Computed values

Q: What does r2SCAN give for the Sc-Ga compound Sc2Ga3 (space group #71) ((100) in-plane biaxial strain of +1%)?
A: The longest distance from Ga to its first shell of neighbours is 2.538 Å and the strain normal to the (100) plane is -0.665 %.

Q: What does r2SCAN give for Ga2AlB2N5 (space group #44)?
A: The longest distance from Ga to its first shell of neighbours is 1.934 Å.